When VTaC₂ (#166) (+1% biaxial strain in the (0001) plane) is calculated with PBE, the DOS near EF (about ±0.2 eV) is 0.440 states/eV per atom, the average Fermi velocity is 4.694 10⁵ m/s, the strain energy is 3.960 meV per atom and the mean in-plane stress σ∥ (positive = tensile) is 6.246 GPa.
When MoTaS₃Se (#156) (on the lattice of MoReS3Se) is calculated with PBE+D3(BJ), the DOS near EF (about ±0.2 eV) is 0.407 states/eV per atom.
We ran PBEsol on PtNi3GeSi3 (Pm) (+3% biaxial strain in the (010) plane) and found that its DOS near EF (about ±0.2 eV) is 0.351 states/eV per atom, its strain energy is 11.78 meV per atom and its mean in-plane stress σ∥ (positive = tensile) is 3.973 GPa.
We ran WC on RuPtMn₂ (#216) (remark: not the ground state; doubtful) and found that its DOS near EF (about ±0.2 eV) is 1.406 states/eV per atom, its average Fermi velocity is 2.340 10⁵ m/s, its electron spin polarization in an energy window around EF is 12.40 % and its highest spin magnetic moment among all atomic sites is 2.916 μB.
When TiWO₅ (#38) (+1.2% biaxial strain in the (010) plane) is calculated with vdW-DF, the DOS near EF (about ±0.2 eV) is 0.087 states/eV per atom.
We ran optB88-vdW on CsCl-type ruthenium monosilicide (-2% biaxial strain in the (001) plane) (remark: doubtful) and found that its DOS near EF (about ±0.2 eV) is 0.134 states/eV per atom.
We ran PBEsol on PdSn (R-3m) and found that its DOS near EF (about ±0.2 eV) is 0.552 states/eV per atom, its average Fermi velocity is 6.778 10⁵ m/s and its ΔE (vs. Pnma phase) is 204.9 meV per atom.
When TiTaAl₆ (#12) is calculated with WC, the DOS near EF (about ±0.2 eV) is 0.320 states/eV per atom.
We ran PBE on VNiSi (#216) (+4.5% biaxial strain in the (111) plane, other dimensions held) and found that its DOS near EF (about ±0.2 eV) is 1.353 states/eV per atom, its average Fermi velocity is 1.238 10⁵ m/s, its electron spin polarization in an energy window around EF is 88.05 % and its highest spin magnetic moment among all atomic sites is 0.875 μB.
We ran PBEsol on NbTa₂ (#164) and found that its DOS near EF (about ±0.2 eV) is 1.298 states/eV per atom.
When C15 MgZn₂ is calculated with PBE, the DOS near EF (about ±0.2 eV) is 0.237 states/eV per atom.
When WC-type vanadium(III) nitride (#187) is calculated with r2SCAN (remark: doubtful), the DOS near EF (about ±0.2 eV) is 0.118 states/eV per atom.